Simulation summary

## Mn-Fe-Pt compound Mn3Fe2Pt (P3m1)
DFT (PBEsol) results
remark: not the ground state; doubtful
net magnetization: 0.40 Bohr magnetons per atom

## MnCr2SiSe6 (R3)
DFT (r2SCAN) results
net magnetization: 1.10 Bohr magnetons per atom

## Ag2FeSnS4 (Fmm2), +2% biaxial strain in the (001) plane, other dimensions held
HSEsol results
net magnetization: 0.00 Bohr magnetons per atom

## MnW2Te4Se2 (P3m1)
rVV10 results
remark: not the ground state
net magnetization: 0.30 Bohr magnetons per atom

## calcium vanadium oxide (Ca2VO4) (I4/mmm)
MVS results
net magnetization: 0.14 Bohr magnetons per atom

## Fe-Pt-Pd-Ni compound Fe3PtPdNi7 (Pmmm), +3.6% shear deformation between [010] and [001]
BEEF-vdW results
net magnetization: 1.14 Bohr magnetons per atom

## MnFe2Si (P4/mmm), spins parallel
DFT (PBEsol) results
net magnetization: 0.75 Bohr magnetons per atom
measured: MnFe2Si (L2_1, Fm-3m): saturation moment per atom 0.583 μB

## Fe-Pt-Ni compound FePt2Ni (P2/m)
DFT (LDA) results
net magnetization: 1.05 Bohr magnetons per atom